Computed values

HSE06 gives AsPdRh (#129) a bulk modulus of 172 GPa.

PET-OMat-S (machine-learned potential) gives BiPSc2 (#194) a bulk modulus of 73 GPa.

PET-MAD-S 1.6+D3(BJ) (machine-learned potential) predicts that CsI3K2 (#164) has a bulk modulus of 12 GPa.

PET-OMat-S (machine-learned potential) gives CrGaO6V2 (#146) a bulk modulus of 196 GPa.